DFT results

Mg2SSe(11-20) surface (R3m), slab thickness = 6.2 Å by SevenNet-l3i5+D3(BJ) (machine-learned potential) → surface energy 0.76 J/m2